Computed values

When In3WO3F3 [R3] is calculated with rSCAN, the calculated bandgap is 1.79 eV.

When the (100) face of BaAu2InBi [I-4m2] (d_slab = 9.4 Å) is calculated with HISS+SOC, the calculated bandgap is 0.00 eV.

When the (11-20) face of AuCrTe2 [R-3m] (d_slab = 7.9 Å) is calculated with AM05, the work function φ is 4.83 eV.

We ran PET-MAD-S 1.6 (machine-learned potential) on Zr3Se4 [C2/m] and found that its Voigt–Reuss–Hill shear modulus is 33.96 GPa, its VRH-averaged elastic modulus E is 88.70 GPa, its isotropic Poisson ratio (VRH) is 0.306, its v_L (polycrystal) is 4.472 km s⁻¹, its polycrystalline transverse sound velocity is 2.364 km s⁻¹ and its elastic Debye temperature θ_D is 276.6 K.

We ran WC on a neutral Mo vacancy (next to 6 Se) in a sheet of NbMo2Se4Te2 (supercell of 27 atoms) and found that its density of states within about 0.4 eV of the Fermi energy is 0.501 states/eV per atom.

When the (100) surface of MnCu4S5 [I-4] (12.1 Å film) is calculated with BEEF-vdW, the magnetization M is 0.11 μB/atom.

We ran MS1 on the (110) face of BaSrPdAg [F-43m] (d_slab = 8.1 Å) and found that its work function φ is 2.33 eV.

We ran GGA-PBEsol on Mn at the W position in h-WO3 [P6/mmm] (on 1 of 6 sublattice sites) and found that its calculated energy of the lowest unoccupied state relative to the highest occupied state is 0.000 eV.

We ran r²SCAN+D3(BJ) on the (110) face of Ca4In2O [I4_1/amd] (d_slab = 8.6 Å) and found that its E_surf is 1.02 J m⁻².

When a neutral O vacancy (next to 2 Sn) in Ba3AlSn2O9 [P-3m1] (supercell of 30 atoms) is calculated with HSE, the density of states within about 0.4 eV of the Fermi energy is 0.000 states/eV per atom.

We ran rev-vdW-DF2 on Cd4P7Te [P1] (two solute atoms near each other) and found that its calculated largest eigenvalue gap in the neighborhood of the Fermi level is 0.843 eV and its calculated energy of the lowest unoccupied state relative to the highest occupied state is 0.843 eV.

When a neutral Mn vacancy in MnGa2O4 [I-4] (supercell of 35 atoms) is calculated with HISS (remark: doubtful), the calculated largest eigenvalue gap in the neighborhood of the Fermi level is 2.677 eV.